First-principles data

AuCoPd2 [P4/mmm] was studied in PET-OMat-S (machine-learned potential) (remark: without LO-TO splitting), where its highest zone-center phonon equals 223 cm-1.

Within HSE06, GaIn2As2Sb [P1] is found to have a volume of 28.4 Å³/atom.